Calculated properties

At the fully quasi-harmonic phonons in HSE06 (with r2SCAN's k-mesh correction) level, MgHf$_3$N$_4$ in Pm$\bar{3}$m shows a HSE06 fully quasi-harmonic mean linear CTE at 300 K of 6.6 ppm/°C.
According to fully quasi-harmonic phonons in HSE06 (with r2SCAN's k-mesh correction), Hf$_2$ZrSi$_2$ in P4/mbm has a HSE06 fully quasi-harmonic mean linear CTE at 300 K of 7.1 ppm/°C.
According to DFT-HSE06, CuInSnSe$_4$ in Imma has a HSE06 fully quasi-harmonic mean linear CTE at 300 K of 14.9 ppm/°C, a fraction of the positive contribution to thermal expansion canceled by modes with negative Grüneisen parameters at 300 K (HSE06) of 3 % and an adiabatic-to-isothermal elastic relaxation strength at 300 K with the HSE06 hybrid functional of 18.40 parts per thousand.
At the fully quasi-harmonic phonons in HSE06 (with r2SCAN's k-mesh correction) level, ZnAl$_2$GeN$_4$ in Pmn2$_1$ shows a HSE06 fully quasi-harmonic mean linear CTE at 300 K of 3.7 ppm/°C.